Relaxed structures from a DFT study of these cases:
- a 2-atom Nb cluster on bare monoclinic HfO2(-111)
- a single Nb adatom on bare monoclinic HfO2(-111)
- a 3-atom Nb cluster on bare monoclinic HfO2(-111)
- a 4-atom Nb cluster on bare monoclinic HfO2(-111)
- a 5-atom Nb cluster on bare monoclinic HfO2(-111)
- a 6-atom Nb cluster on bare monoclinic HfO2(-111)

They can include metastable forms and reference structures, such as a clean host or a free molecule. Learned potentials proposed many of the starting structures, and made any amorphous part.

A slab (Hf36NbO72, net moment 1 μB), relaxed in r2SCAN+rVV10 with the first 36 atoms held:
109
Lattice="11.8704 0 0 -4.9449 11.0328 0 0 0 27.3" pbc="T T F"
O 7.924 3.174 2
O 2.319 6.852 2
O -3.286 10.529 2
O 10.59 0.416 2.448
O 4.985 4.093 2.448
O -0.62 7.771 2.448
O 4.385 0.5 2.553
O -1.22 4.177 2.553
O 5.045 7.855 2.553
O 8.164 0.628 2.949
Hf 9.442 2.306 2.904
O 2.559 4.306 2.949
Hf 3.837 5.984 2.904
O -3.046 7.983 2.949
Hf -1.768 9.662 2.904
O 1.771 1.988 3.136
O 8.036 5.665 3.136
O 2.431 9.343 3.136
Hf 3.79 2.556 3.16
Hf -1.815 6.234 3.16
Hf 4.451 9.911 3.16
Hf 6.25 0.095 3.445
Hf 0.579 0.316 3.425
Hf 0.645 3.772 3.445
Hf 6.844 3.994 3.425
Hf 6.91 7.45 3.445
Hf 1.239 7.671 3.425
O 5.826 2.098 3.943
O 0.221 5.776 3.943
O 6.486 9.454 3.943
O -0.571 2.208 4.154
O 5.695 5.886 4.154
O 0.09 9.564 4.154
O 8.513 3.06 4.492
O 2.908 6.738 4.492
O -2.697 10.416 4.492
O 3.736 2.911 5.123
O -1.861 6.579 5.127
O 4.395 10.259 5.138
O 6.642 0.178 5.504
O 1.034 3.859 5.499
O 7.301 7.537 5.496
O 0.226 0.267 5.736
O 6.491 3.949 5.732
O 0.891 7.626 5.729
Hf -0.115 5.696 6.029
Hf 6.14 9.388 6.031
Hf 5.485 2.028 6.054
O 4.209 0.426 6.167
O -1.392 4.108 6.19
O 4.877 7.786 6.179
Hf -0.286 2.251 6.282
Hf 5.975 5.921 6.278
Hf 0.377 9.604 6.27
Hf 8.531 3.512 6.483
Hf 2.935 7.229 6.489
Hf -2.67 10.905 6.5
O 9.651 1.669 6.581
O 4.051 5.358 6.605
O -1.564 9.031 6.58
Hf 2.783 3.748 6.745
Hf -2.829 7.452 6.72
Hf 8.361 0.097 6.768
O 8.049 5.507 7.024
O 1.747 1.842 7.052
O 2.422 9.201 7.055
O 7.226 1.934 7.279
O 1.627 5.614 7.269
O -3.993 9.272 7.28
O 4.46 2.833 7.627
O -1.083 6.564 7.633
O 5.173 10.223 7.661
O -0.264 2.751 8.297
O 6.069 6.469 8.293
O 0.409 10.12 8.273
O 8.854 3.598 8.614
O 3.275 7.268 8.603
O -2.382 10.915 8.608
O -3.167 7.353 8.82
O 8.035 0.027 8.867
O 2.406 3.694 8.854
Hf 7.819 5.416 9.215
Hf 1.392 1.776 9.345
O 6.359 3.873 9.329
Hf 1.995 5.702 9.316
Hf 2.081 9.184 9.342
Hf -3.594 9.349 9.329
Hf 7.641 2.057 9.427
O 0.223 0.086 9.626
Hf -1.1 6.944 9.594
O 0.905 7.502 9.579
Hf 5.137 10.58 9.624
Hf 4.378 3.219 9.663
Hf 5.03 7.156 9.819
O 5.693 1.511 9.851
Hf -1.182 3.479 9.911
O 0.121 5.182 9.877
O 6.399 8.759 9.935
Hf -0.525 10.859 9.864
O 9.585 1.559 10.156
O 3.831 5.362 10.236
O -1.728 8.96 10.216
O 3.224 1.637 10.336
O -2.278 5.423 10.294
O 3.943 9.024 10.317
O 0.34 2.602 10.789
O 0.992 9.976 10.771
O 6.54 6.02 10.858
Nb 6.499 4.136 11.451

A slab (Hf36NbO72, net moment 3 μB), relaxed in r2SCAN+rVV10 with the first 36 atoms held:
109
Lattice="11.8704 0 0 -4.9449 11.0328 0 0 0 27.3" pbc="T T F"
O 7.924 3.174 2
O 2.319 6.852 2
O -3.286 10.529 2
O 10.59 0.416 2.448
O 4.985 4.093 2.448
O -0.62 7.771 2.448
O 4.385 0.5 2.553
O -1.22 4.177 2.553
O 5.045 7.855 2.553
O 8.164 0.628 2.949
Hf 9.442 2.306 2.904
O 2.559 4.306 2.949
Hf 3.837 5.984 2.904
O -3.046 7.983 2.949
Hf -1.768 9.662 2.904
O 1.771 1.988 3.136
O 8.036 5.665 3.136
O 2.431 9.343 3.136
Hf 3.79 2.556 3.16
Hf -1.815 6.234 3.16
Hf 4.451 9.911 3.16
Hf 6.25 0.095 3.445
Hf 0.579 0.316 3.425
Hf 0.645 3.772 3.445
Hf 6.844 3.994 3.425
Hf 6.91 7.45 3.445
Hf 1.239 7.671 3.425
O 5.826 2.098 3.943
O 0.221 5.776 3.943
O 6.486 9.454 3.943
O -0.571 2.208 4.154
O 5.695 5.886 4.154
O 0.09 9.564 4.154
O 8.513 3.06 4.492
O 2.908 6.738 4.492
O -2.697 10.416 4.492
O 3.743 2.896 5.127
O -1.872 6.583 5.138
O 4.396 10.262 5.122
O 6.637 0.183 5.498
O 1.034 3.859 5.495
O 7.301 7.532 5.504
O 0.223 0.268 5.735
O 6.498 3.945 5.731
O 0.884 7.621 5.736
Hf 5.49 2.019 6.029
Hf -0.127 5.711 6.031
Hf 6.151 9.379 6.049
O 4.214 0.43 6.199
O -1.39 4.107 6.179
O 4.874 7.78 6.18
Hf -0.287 2.244 6.276
Hf 5.984 5.922 6.272
Hf 0.373 9.604 6.283
Hf 8.543 3.548 6.493
Hf 2.934 7.224 6.499
Hf -2.681 10.864 6.488
O 9.655 1.675 6.603
O 4.037 5.353 6.569
O -1.563 9.024 6.579
Hf 8.38 0.07 6.737
Hf 2.776 3.774 6.719
Hf -2.851 7.452 6.775
O 1.782 1.828 7.025
O 2.406 9.198 7.048
O 8.032 5.52 7.058
O 7.232 1.931 7.275
O 1.61 5.596 7.277
O -3.988 9.29 7.285
O 4.529 2.897 7.631
O 5.117 10.188 7.62
O -1.095 6.549 7.661
O -0.193 2.797 8.283
O 6.001 6.391 8.28
O 0.39 10.09 8.299
O 8.88 3.576 8.611
O 3.22 7.234 8.605
O -2.373 10.951 8.621
O 8.017 0.004 8.849
O 2.442 3.677 8.813
O -3.183 7.382 8.872
Hf 1.546 1.753 9.224
Hf 7.615 2.016 9.323
Hf 2.011 5.67 9.328
Hf 2.038 9.127 9.348
O 0.079 0.209 9.377
Hf 7.687 5.497 9.351
Hf -3.578 9.418 9.448
Hf 4.511 3.26 9.594
O 6.526 3.807 9.619
Hf -1.132 6.901 9.626
O 0.883 7.44 9.631
Hf 5.033 10.54 9.622
O 5.728 1.487 9.848
Hf -1.21 3.473 9.826
O 6.332 8.843 9.79
O 0.133 5.091 9.921
Hf 5.073 7.163 9.862
Hf -0.531 10.834 9.911
O 9.473 1.647 10.235
O 3.875 5.278 10.22
O -1.631 8.91 10.156
O 3.335 1.752 10.294
O -2.318 5.34 10.32
O 3.88 8.986 10.336
O 0.325 2.406 10.843
O 6.597 6.3 10.775
O 0.995 9.96 10.79
Nb 0.23 0.485 11.501

A slab (Hf36NbO72, net moment 3 μB), relaxed in r2SCAN+rVV10 with the first 36 atoms held:
109
Lattice="11.8704 0 0 -4.9449 11.0328 0 0 0 27.3" pbc="T T F"
O 7.924 3.174 2
O 2.319 6.852 2
O -3.286 10.529 2
O 10.59 0.416 2.448
O 4.985 4.093 2.448
O -0.62 7.771 2.448
O 4.385 0.5 2.553
O -1.22 4.177 2.553
O 5.045 7.855 2.553
O 8.164 0.628 2.949
Hf 9.442 2.306 2.904
O 2.559 4.306 2.949
Hf 3.837 5.984 2.904
O -3.046 7.983 2.949
Hf -1.768 9.662 2.904
O 1.771 1.988 3.136
O 8.036 5.665 3.136
O 2.431 9.343 3.136
Hf 3.79 2.556 3.16
Hf -1.815 6.234 3.16
Hf 4.451 9.911 3.16
Hf 6.25 0.095 3.445
Hf 0.579 0.316 3.425
Hf 0.645 3.772 3.445
Hf 6.844 3.994 3.425
Hf 6.91 7.45 3.445
Hf 1.239 7.671 3.425
O 5.826 2.098 3.943
O 0.221 5.776 3.943
O 6.486 9.454 3.943
O -0.571 2.208 4.154
O 5.695 5.886 4.154
O 0.09 9.564 4.154
O 8.513 3.06 4.492
O 2.908 6.738 4.492
O -2.697 10.416 4.492
O 3.74 2.892 5.133
O -1.871 6.58 5.13
O 4.396 10.251 5.129
O 6.641 0.187 5.498
O 1.032 3.853 5.496
O 7.292 7.517 5.498
O 0.224 0.27 5.732
O 6.499 3.946 5.733
O 0.887 7.619 5.732
Hf 5.485 2.018 6.034
Hf -0.129 5.704 6.029
Hf 6.158 9.38 6.045
O 4.212 0.434 6.195
O -1.393 4.109 6.187
O 4.881 7.779 6.228
Hf -0.284 2.24 6.276
Hf 5.974 5.915 6.28
Hf 0.38 9.604 6.27
Hf 8.541 3.538 6.488
Hf 2.928 7.212 6.484
Hf -2.683 10.88 6.516
O 9.643 1.682 6.59
O 4.024 5.345 6.555
O -1.55 9.032 6.588
Hf 8.381 0.077 6.745
Hf 2.767 3.75 6.739
Hf -2.84 7.463 6.745
O 2.429 9.191 7.038
O 1.762 1.833 7.051
O 8.031 5.521 7.069
O -3.985 9.275 7.25
O 7.223 1.932 7.284
O 1.604 5.587 7.275
O -1.091 6.558 7.641
O 5.166 10.237 7.639
O 4.533 2.9 7.651
O -0.249 2.75 8.282
O 5.972 6.284 8.317
O 0.439 10.133 8.263
O 8.811 3.597 8.622
O 3.205 7.216 8.595
O -2.355 10.944 8.65
O 8.049 0.023 8.841
O 2.438 3.678 8.834
O -3.169 7.363 8.831
Hf 1.415 1.767 9.337
Hf 7.618 2.023 9.334
Hf 7.718 5.447 9.295
Hf 1.975 5.663 9.322
Hf 2.059 9.153 9.329
Hf -3.525 9.35 9.433
O 0.199 0.109 9.539
Hf 4.474 3.226 9.621
Hf -1.131 6.912 9.608
O 0.891 7.468 9.6
Hf 5.127 10.584 9.622
O 6.505 3.834 9.74
O 6.315 8.753 9.703
O 5.71 1.504 9.822
Hf 4.938 7.115 9.821
Hf -1.176 3.465 9.883
O 0.096 5.152 9.873
Hf -0.506 10.848 9.858
O -1.567 8.937 10.127
O 9.479 1.624 10.223
O 3.856 5.293 10.246
O 3.284 1.705 10.334
O -2.34 5.363 10.328
O 3.916 9.007 10.268
O 0.332 2.581 10.775
O 6.671 6.432 10.829
O 1.024 9.986 10.764
Nb 6.901 8.266 11.703

A slab (Hf36NbO72, net moment 1 μB), relaxed in r2SCAN+rVV10 with the first 36 atoms held:
109
Lattice="11.8704 0 0 -4.9449 11.0328 0 0 0 27.3" pbc="T T F"
O 7.924 3.174 2
O 2.319 6.852 2
O -3.286 10.529 2
O 10.59 0.416 2.448
O 4.985 4.093 2.448
O -0.62 7.771 2.448
O 4.385 0.5 2.553
O -1.22 4.177 2.553
O 5.045 7.855 2.553
O 8.164 0.628 2.949
Hf 9.442 2.306 2.904
O 2.559 4.306 2.949
Hf 3.837 5.984 2.904
O -3.046 7.983 2.949
Hf -1.768 9.662 2.904
O 1.771 1.988 3.136
O 8.036 5.665 3.136
O 2.431 9.343 3.136
Hf 3.79 2.556 3.16
Hf -1.815 6.234 3.16
Hf 4.451 9.911 3.16
Hf 6.25 0.095 3.445
Hf 0.579 0.316 3.425
Hf 0.645 3.772 3.445
Hf 6.844 3.994 3.425
Hf 6.91 7.45 3.445
Hf 1.239 7.671 3.425
O 5.826 2.098 3.943
O 0.221 5.776 3.943
O 6.486 9.454 3.943
O -0.571 2.208 4.154
O 5.695 5.886 4.154
O 0.09 9.564 4.154
O 8.513 3.06 4.492
O 2.908 6.738 4.492
O -2.697 10.416 4.492
O 3.746 2.897 5.129
O -1.876 6.594 5.13
O 4.394 10.259 5.128
O 6.633 0.178 5.494
O 1.035 3.847 5.497
O 7.304 7.525 5.496
O 0.22 0.262 5.734
O 6.504 3.954 5.742
O 0.897 7.627 5.724
Hf 5.485 2.018 6.03
Hf -0.133 5.713 6.023
Hf 6.161 9.373 6.045
O 4.203 0.435 6.222
O -1.39 4.107 6.174
O 4.876 7.783 6.173
Hf -0.287 2.237 6.273
Hf 5.991 5.929 6.278
Hf 0.375 9.598 6.266
Hf 8.544 3.555 6.501
Hf 2.943 7.213 6.482
Hf -2.698 10.857 6.513
O 9.642 1.675 6.586
O 4.05 5.345 6.602
O -1.554 9.037 6.581
Hf 8.371 0.082 6.733
Hf 2.765 3.751 6.726
Hf -2.836 7.468 6.787
O 1.767 1.816 7.056
O 8.037 5.544 7.087
O 2.44 9.182 7.053
O 7.215 1.921 7.274
O 1.622 5.607 7.255
O -3.997 9.267 7.274
O -1.091 6.559 7.614
O 5.136 10.227 7.64
O 4.526 2.869 7.651
O 0.482 10.127 8.247
O -0.248 2.748 8.279
O 6.024 6.472 8.278
O 8.858 3.558 8.595
O 3.235 7.27 8.613
O -2.383 10.869 8.683
O 8.004 0.019 8.847
O 2.432 3.704 8.796
O -3.084 7.438 8.933
Hf 1.39 1.796 9.335
Hf 7.625 2.038 9.317
Hf 2.022 5.671 9.301
Hf 2.055 9.099 9.285
Hf 7.69 5.509 9.353
O 0.155 0.147 9.548
O 6.5 3.857 9.524
Hf 4.486 3.325 9.597
Hf -1.089 6.745 9.627
O 0.911 7.425 9.562
Hf -3.661 9.388 9.563
Hf 5.077 10.598 9.602
Hf 4.393 0.069 9.687
O 6.269 8.864 9.831
Hf -1.202 3.431 9.887
O 0.148 5.088 9.879
Hf 5.068 7.179 9.865
O 5.771 1.582 10.012
O 9.467 1.614 10.234
O 3.276 1.804 10.249
O 3.882 5.297 10.213
O -2.339 5.263 10.341
O 3.844 9.066 10.337
O 0.328 2.564 10.783
O 6.583 6.303 10.768
O 0.739 9.801 10.806
O -2.942 9.252 11.419
Nb -1.056 9.133 11.515

A slab (Hf36NbO72, net moment 3 μB), relaxed in PBEsol with the first 36 atoms held:
109
Lattice="11.8704 0 0 -4.9449 11.0328 0 0 0 27.3" pbc="T T F"
O 7.924 3.174 2
O 2.319 6.852 2
O -3.286 10.529 2
O 10.59 0.416 2.448
O 4.985 4.093 2.448
O -0.62 7.771 2.448
O 4.385 0.5 2.553
O -1.22 4.177 2.553
O 5.045 7.855 2.553
O 8.164 0.628 2.949
Hf 9.442 2.306 2.904
O 2.559 4.306 2.949
Hf 3.837 5.984 2.904
O -3.046 7.983 2.949
Hf -1.768 9.662 2.904
O 1.771 1.988 3.136
O 8.036 5.665 3.136
O 2.431 9.343 3.136
Hf 3.79 2.556 3.16
Hf -1.815 6.234 3.16
Hf 4.451 9.911 3.16
Hf 6.25 0.095 3.445
Hf 0.579 0.316 3.425
Hf 0.645 3.772 3.445
Hf 6.844 3.994 3.425
Hf 6.91 7.45 3.445
Hf 1.239 7.671 3.425
O 5.826 2.098 3.943
O 0.221 5.776 3.943
O 6.486 9.454 3.943
O -0.571 2.208 4.154
O 5.695 5.886 4.154
O 0.09 9.564 4.154
O 8.513 3.06 4.492
O 2.908 6.738 4.492
O -2.697 10.416 4.492
O 3.742 2.894 5.126
O -1.874 6.577 5.138
O 4.394 10.257 5.123
O 6.635 0.181 5.496
O 1.031 3.86 5.494
O 7.299 7.532 5.502
O 0.223 0.266 5.73
O 6.499 3.943 5.727
O 0.885 7.619 5.732
Hf 5.486 2.013 6.023
Hf -0.131 5.706 6.025
Hf 6.147 9.374 6.043
O 4.211 0.426 6.195
O -1.392 4.103 6.183
O 4.869 7.777 6.177
Hf -0.286 2.244 6.273
Hf 5.986 5.923 6.269
Hf 0.373 9.605 6.28
Hf 8.537 3.543 6.492
Hf 2.928 7.22 6.499
Hf -2.688 10.86 6.485
O 9.654 1.674 6.6
O 4.039 5.353 6.572
O -1.565 9.023 6.572
Hf 8.381 0.07 6.74
Hf 2.776 3.775 6.721
Hf -2.851 7.453 6.777
O 1.779 1.827 7.021
O 8.027 5.518 7.058
O 2.401 9.196 7.05
O 7.232 1.926 7.271
O 1.611 5.592 7.275
O -3.99 9.286 7.281
O 4.526 2.894 7.624
O 5.12 10.189 7.621
O -1.096 6.551 7.654
O -0.196 2.787 8.284
O 6.004 6.41 8.274
O 0.385 10.091 8.297
O 8.876 3.574 8.611
O 3.214 7.233 8.607
O -2.371 10.947 8.612
O 8.008 0 8.846
O 2.441 3.673 8.813
O -3.183 7.378 8.869
Hf 1.551 1.746 9.221
Hf 7.611 2.014 9.317
Hf 7.684 5.493 9.343
Hf 2.012 5.667 9.324
Hf 2.032 9.119 9.343
O 0.076 0.199 9.377
Hf -3.573 9.416 9.438
Hf 4.509 3.257 9.585
O 6.52 3.804 9.605
Hf -1.136 6.894 9.618
O 0.878 7.431 9.637
Hf 5.022 10.54 9.625
Hf -1.215 3.468 9.82
O 6.338 8.847 9.825
O 5.728 1.489 9.862
O 0.13 5.083 9.923
Hf 5.074 7.162 9.859
Hf -0.535 10.83 9.909
O 9.464 1.643 10.226
O 3.875 5.274 10.21
O -1.635 8.906 10.155
O 3.34 1.747 10.287
O -2.32 5.338 10.311
O 3.876 8.981 10.33
O 6.59 6.285 10.769
O 0.987 9.949 10.787
O 0.309 2.388 10.851
Nb 0.235 0.483 11.449

A slab (Hf36NbO72, net moment 3 μB), relaxed in rev-vdW-DF2 with the first 36 atoms held:
109
Lattice="11.8704 0 0 -4.9449 11.0328 0 0 0 27.3" pbc="T T F"
O 7.924 3.174 2
O 2.319 6.852 2
O -3.286 10.529 2
O 10.59 0.416 2.448
O 4.985 4.093 2.448
O -0.62 7.771 2.448
O 4.385 0.5 2.553
O -1.22 4.177 2.553
O 5.045 7.855 2.553
O 8.164 0.628 2.949
Hf 9.442 2.306 2.904
O 2.559 4.306 2.949
Hf 3.837 5.984 2.904
O -3.046 7.983 2.949
Hf -1.768 9.662 2.904
O 1.771 1.988 3.136
O 8.036 5.665 3.136
O 2.431 9.343 3.136
Hf 3.79 2.556 3.16
Hf -1.815 6.234 3.16
Hf 4.451 9.911 3.16
Hf 6.25 0.095 3.445
Hf 0.579 0.316 3.425
Hf 0.645 3.772 3.445
Hf 6.844 3.994 3.425
Hf 6.91 7.45 3.445
Hf 1.239 7.671 3.425
O 5.826 2.098 3.943
O 0.221 5.776 3.943
O 6.486 9.454 3.943
O -0.571 2.208 4.154
O 5.695 5.886 4.154
O 0.09 9.564 4.154
O 8.513 3.06 4.492
O 2.908 6.738 4.492
O -2.697 10.416 4.492
O 3.738 2.895 5.141
O 4.391 10.26 5.137
O -1.877 6.581 5.153
O 6.64 0.184 5.511
O 1.037 3.862 5.507
O 7.304 7.533 5.517
O 6.494 3.941 5.748
O 0.22 0.264 5.751
O 0.882 7.617 5.753
Hf 5.487 2.017 6.045
Hf -0.13 5.709 6.046
Hf 6.147 9.377 6.065
O 4.208 0.426 6.219
O -1.395 4.103 6.199
O 4.868 7.776 6.199
Hf -0.286 2.246 6.296
Hf 5.986 5.924 6.295
Hf 0.374 9.606 6.306
Hf 8.534 3.538 6.514
Hf 2.925 7.215 6.52
Hf -2.69 10.855 6.507
O 9.654 1.67 6.623
O 4.037 5.347 6.591
O -1.565 9.018 6.598
Hf 2.774 3.766 6.75
Hf 8.38 0.062 6.769
Hf -2.853 7.444 6.806
O 1.777 1.824 7.051
O 8.026 5.515 7.087
O 2.402 9.193 7.078
O 7.224 1.921 7.311
O 1.603 5.586 7.315
O -3.996 9.282 7.319
O 4.529 2.884 7.67
O -1.093 6.538 7.699
O 5.122 10.18 7.662
O -0.205 2.784 8.324
O 5.993 6.389 8.321
O 0.378 10.081 8.344
O 8.878 3.571 8.647
O 3.219 7.23 8.642
O -2.372 10.944 8.656
O 2.44 3.668 8.858
O -3.185 7.371 8.916
O 3.064 11.026 8.892
Hf 1.541 1.744 9.27
O 0.072 0.201 9.442
Hf 7.607 2.009 9.37
Hf 7.681 5.49 9.402
Hf 2.008 5.663 9.377
Hf 2.032 9.118 9.4
Hf -3.579 9.409 9.495
Hf 4.502 3.249 9.646
O 6.515 3.801 9.671
Hf -1.14 6.885 9.678
O 0.875 7.431 9.688
Hf 5.024 10.534 9.682
O 5.721 1.477 9.912
Hf -1.22 3.458 9.883
Hf 5.065 7.152 9.922
O 6.332 8.835 9.86
O 0.13 5.074 9.984
Hf -0.541 10.821 9.974
O -1.639 8.898 10.229
O 9.456 1.64 10.301
O 3.865 5.271 10.288
O 3.323 1.74 10.368
O -2.327 5.326 10.389
O 3.871 8.973 10.407
O 6.595 6.288 10.84
O 0.317 2.383 10.912
O 0.993 9.947 10.857
Nb 0.251 0.467 11.556

A slab (Hf36Nb2O72, net moment 2 μB), relaxed in r2SCAN+rVV10 with the first 36 atoms held:
110
Lattice="11.8704 0 0 -4.9449 11.0328 0 0 0 27.3" pbc="T T F"
O 7.924 3.174 2
O 2.319 6.852 2
O -3.286 10.529 2
O 10.59 0.416 2.448
O 4.985 4.093 2.448
O -0.62 7.771 2.448
O 4.385 0.5 2.553
O -1.22 4.177 2.553
O 5.045 7.855 2.553
O 8.164 0.628 2.949
Hf 9.442 2.306 2.904
O 2.559 4.306 2.949
Hf 3.837 5.984 2.904
O -3.046 7.983 2.949
Hf -1.768 9.662 2.904
O 1.771 1.988 3.136
O 8.036 5.665 3.136
O 2.431 9.343 3.136
Hf 3.79 2.556 3.16
Hf -1.815 6.234 3.16
Hf 4.451 9.911 3.16
Hf 6.25 0.095 3.445
Hf 0.579 0.316 3.425
Hf 0.645 3.772 3.445
Hf 6.844 3.994 3.425
Hf 6.91 7.45 3.445
Hf 1.239 7.671 3.425
O 5.826 2.098 3.943
O 0.221 5.776 3.943
O 6.486 9.454 3.943
O -0.571 2.208 4.154
O 5.695 5.886 4.154
O 0.09 9.564 4.154
O 8.513 3.06 4.492
O 2.908 6.738 4.492
O -2.697 10.416 4.492
O 3.732 2.892 5.127
O -1.872 6.57 5.126
O 4.394 10.24 5.135
O 6.638 0.174 5.504
O 1.025 3.839 5.494
O 7.296 7.544 5.499
O 0.225 0.26 5.721
O 6.494 3.943 5.741
O 0.886 7.625 5.731
Hf 5.474 2.034 6.042
Hf -0.102 5.697 6.036
Hf 6.139 9.376 6.033
O 4.219 0.42 6.199
O -1.383 4.102 6.229
O 4.872 7.788 6.217
Hf -0.301 2.235 6.255
Hf 5.989 5.928 6.293
Hf 0.379 9.589 6.275
O 9.628 1.664 6.545
Hf 8.534 3.536 6.499
Hf 2.924 7.194 6.518
Hf -2.662 10.881 6.474
O 4.059 5.356 6.581
O -1.571 9.033 6.577
Hf 8.367 0.076 6.744
Hf 2.781 3.789 6.747
Hf -2.84 7.428 6.737
O 1.741 1.828 7.031
O 8.04 5.511 7.047
O 2.426 9.184 7.06
O 1.628 5.597 7.24
O 7.217 1.921 7.293
O -3.984 9.292 7.284
O 4.492 2.859 7.633
O -1.103 6.584 7.614
O 5.19 10.261 7.649
O -0.312 2.597 8.311
O 6.048 6.446 8.286
O 0.399 10.029 8.303
O 8.856 3.539 8.621
O -2.377 10.976 8.624
O 3.189 7.247 8.671
O 8.033 0.004 8.839
O 2.411 3.652 8.804
O -3.169 7.368 8.841
Hf 1.426 1.734 9.188
Hf 7.606 1.995 9.342
Hf 2.092 9.087 9.338
Hf -3.597 9.375 9.329
Hf 7.641 5.475 9.369
Hf 1.971 5.66 9.459
O 0.009 5.109 9.628
Hf -1.159 6.879 9.583
O 0.83 7.451 9.62
Hf 5.131 10.608 9.615
O 0.233 0.149 9.688
Hf 4.483 3.182 9.664
O 6.519 3.761 9.653
O 5.67 1.433 9.846
O 6.381 8.87 9.849
Hf -1.223 3.478 9.852
O 4.154 5.243 9.936
Hf 5.072 7.216 9.895
Hf -0.493 10.752 9.906
O -1.747 8.978 10.231
O 9.488 1.612 10.262
O -2.348 5.336 10.334
O 3.952 9.088 10.314
O 3.151 1.678 10.482
O 0.488 2.737 10.795
O 6.606 6.313 10.797
O 1.009 9.906 10.794
Nb 2.311 3.178 11.857
Nb 3.487 5.097 11.903

A slab (Hf36Nb2O72), relaxed in r2SCAN+rVV10 with the first 36 atoms held:
110
Lattice="11.8704 0 0 -4.9449 11.0328 0 0 0 27.3" pbc="T T F"
O 7.924 3.174 2
O 2.319 6.852 2
O -3.286 10.529 2
O 10.59 0.416 2.448
O 4.985 4.093 2.448
O -0.62 7.771 2.448
O 4.385 0.5 2.553
O -1.22 4.177 2.553
O 5.045 7.855 2.553
O 8.164 0.628 2.949
Hf 9.442 2.306 2.904
O 2.559 4.306 2.949
Hf 3.837 5.984 2.904
O -3.046 7.983 2.949
Hf -1.768 9.662 2.904
O 1.771 1.988 3.136
O 8.036 5.665 3.136
O 2.431 9.343 3.136
Hf 3.79 2.556 3.16
Hf -1.815 6.234 3.16
Hf 4.451 9.911 3.16
Hf 6.25 0.095 3.445
Hf 0.579 0.316 3.425
Hf 0.645 3.772 3.445
Hf 6.844 3.994 3.425
Hf 6.91 7.45 3.445
Hf 1.239 7.671 3.425
O 5.826 2.098 3.943
O 0.221 5.776 3.943
O 6.486 9.454 3.943
O -0.571 2.208 4.154
O 5.695 5.886 4.154
O 0.09 9.564 4.154
O 8.513 3.06 4.492
O 2.908 6.738 4.492
O -2.697 10.416 4.492
O 3.72 2.886 5.141
O -1.863 6.575 5.121
O 4.398 10.251 5.13
O 6.637 0.178 5.5
O 1.04 3.845 5.504
O 7.293 7.534 5.496
O 0.239 0.282 5.738
O 6.501 3.951 5.731
O 0.878 7.615 5.745
Hf 5.464 2.043 6.046
Hf -0.096 5.689 6.038
Hf 6.142 9.378 6.027
O 4.212 0.43 6.197
O -1.397 4.108 6.178
O 4.888 7.784 6.229
Hf -0.279 2.254 6.272
Hf 5.953 5.925 6.31
Hf 0.383 9.596 6.272
Hf 8.538 3.53 6.469
O 4.026 5.346 6.507
Hf 2.921 7.195 6.51
Hf -2.667 10.906 6.503
O 9.644 1.681 6.587
O -1.563 9.029 6.58
Hf 8.366 0.08 6.732
Hf -2.827 7.45 6.697
Hf 2.797 3.773 6.802
O 8.022 5.526 7.039
O 2.434 9.189 7.048
O 1.76 1.853 7.109
O 7.221 1.928 7.283
O 1.611 5.581 7.292
O -4.003 9.274 7.267
O -1.14 6.515 7.624
O 5.182 10.26 7.631
O 4.555 2.92 7.655
O -0.258 2.781 8.287
O 0.417 10.095 8.269
O 5.916 6.222 8.377
O 8.773 3.592 8.604
O 3.305 7.179 8.572
O -2.394 10.875 8.597
O 8.034 0.012 8.824
O -3.202 7.356 8.798
O 2.525 3.745 8.934
Hf 7.734 5.449 9.202
Hf 1.396 1.791 9.348
Hf 7.621 1.987 9.332
Hf 2.083 9.126 9.333
Hf -3.633 9.351 9.313
O 0.805 7.515 9.393
Hf 1.949 5.75 9.451
O 0.222 0.131 9.621
Hf -1.169 6.919 9.577
Hf 5.126 10.603 9.59
O 5.723 1.395 9.832
Hf 4.452 3.029 9.758
Hf -1.193 3.497 9.878
O 6.571 3.777 9.945
O 0.059 5.206 9.911
O 6.33 8.844 9.851
Hf -0.547 10.74 9.865
Hf 4.971 7.198 10.012
O 9.478 1.631 10.207
O -1.762 8.928 10.22
O 3.228 1.524 10.334
O -2.357 5.361 10.295
O 3.93 9.116 10.301
O 0.321 2.629 10.776
O 6.779 6.408 10.768
O 0.974 9.874 10.77
O 3.127 6.559 10.944
Nb 6.02 4.834 11.781
Nb 3.795 4.981 11.968
